Simulation summary

PBEsol run on TiZrS2Se2, sheet finished: work function = 5.49 eV